{"compound": "S in place of one Ti atom 1.1 Å below the Si/Ti-terminated Ti5Si3(0001) surface", "system": "S relaxes off the site", "method": "rev-vdW-DF2", "remark": "metastable, as the impurity lies over 1 eV lower away from the site", "height of S relative to the top atomic plane of the clean surface [Å]": -0.38, "Δr(S) relative to the lattice site [Å]": 1.10, "shortest d(S–Si) [Å]": 2.20, "shortest d(S–Ti) [Å]": 2.41, "QTAIM charge of S [e]": -1.19, "maximum relaxation distance of any host atom [Å]": 0.65}